tetragonal Cm3Si6N11 (space group P4bm)
functional: r2SCAN meta-GGA
formation energy: -1.46 eV/atom

triclinic Br2 Ge2 S3 (space group P-1)
functional: r2SCAN+rVV10
formation energy: -0.50 eV/atom

NiRh6Ir (space group C2/m)
functional: r2SCAN meta-GGA
formation energy: 0.01 eV/atom

hexagonal palladium tin telluride (Pd2SnTe) (space group P-6m2)
functional: r2SCAN meta-GGA
formation energy: -0.45 eV/atom

orthorhombic strontium aluminum antimonide (Sr3AlSb3) (space group Cmce)
functional: r2SCAN+rVV10
formation energy: -1.08 eV/atom

orthorhombic Ti-Pd-Cu compound TiPd2Cu (space group Pmmn)
functional: r2SCAN meta-GGA
formation energy: -0.52 eV/atom

tetragonal Ba2 F1 N1 (space group I41/amd)
functional: r2SCAN meta-GGA
formation energy: -1.92 eV/atom

orthorhombic Sr-Pd-Al compound Sr3Pd5Al6 (space group Pmmn)
functional: r2SCAN meta-GGA
formation energy: -0.69 eV/atom

tetragonal Am3 N11 Si6 (space group P4bm)
functional: r2SCAN meta-GGA
formation energy: -1.34 eV/atom

triclinic sodium molybdenum oxide (Na6Mo10O33) (space group P-1)
functional: r2SCAN meta-GGA
formation energy: -2.14 eV/atom

orthorhombic neodymium copper oxide (Nd2CuO4) (space group Cmce)
functional: r2SCAN+U
formation energy: -2.85 eV/atom

orthorhombic cesium molybdenum fluoride (Cs3MoF8) (space group Cmc21)
functional: r2SCAN+U
formation energy: -2.94 eV/atom

hexagonal Pu-Pt compound Pu5Pt3 (space group P63/mcm)
functional: r2SCAN meta-GGA
formation energy: -0.84 eV/atom

triclinic Cl6 H1 K1 Ru1 (space group P-1)
functional: r2SCAN+rVV10
formation energy: -1.09 eV/atom

orthorhombic Ba7 Ge1 N6 (space group Pbcn)
functional: r2SCAN meta-GGA
formation energy: -0.65 eV/atom

tetragonal thallium lanthanum chloride (Tl5LaCl8) (space group I-4)
functional: r2SCAN+rVV10
formation energy: -1.69 eV/atom

orthorhombic scandium rhodium antimonide (ScRh2Sb2) (space group Pmmn)
functional: r2SCAN meta-GGA
formation energy: -0.74 eV/atom

tetragonal Y-Ni-In compound Y5Ni2In (space group I4/mcm)
functional: r2SCAN meta-GGA
formation energy: -0.37 eV/atom

tetragonal As1 Ce1 Te1 (space group I4/mmm)
functional: r2SCAN+rVV10
formation energy: -1.39 eV/atom

tetragonal strontium cobalt copper nitride (Sr2CoCuN) (space group P4/mmm)
functional: r2SCAN meta-GGA
formation energy: -0.31 eV/atom

orthorhombic O4 Se1 Si1 Y2 (space group Pbcm)
functional: r2SCAN meta-GGA
formation energy: -3.30 eV/atom

rhombohedral silver aluminum selenide (AgAlSe2) (space group R-3m)
functional: r2SCAN meta-GGA
formation energy: -0.64 eV/atom

Ag2CoV2S6 (space group C2/m)
functional: r2SCAN meta-GGA
formation energy: -0.69 eV/atom

cubic ruthenium iridium gallium germanide (RuIrGaGe) (space group F-43m)
functional: r2SCAN meta-GGA
formation energy: -0.30 eV/atom